Calculated properties

regular O atom near the a-HfO₂/a-InGa₃Zn₂O₈ interface, 5.8 Å into the amorphous HfO2 from interface 1, total charge +1, reaction: O-H → H on another O, sought towards the channel's middle; HSE06 + transition-state theory with a kT/h prefactor (remark: one path at one site in one model; an end point may not be fully relaxed; the reactants have a lower arrangement; not checked against measurements); base-10 logarithm of the zero-point-corrected forward rate in s⁻¹ at 125 °C: 10.1; base-10 logarithm of the zero-point-corrected forward rate in s⁻¹ at 400 °C: 11.5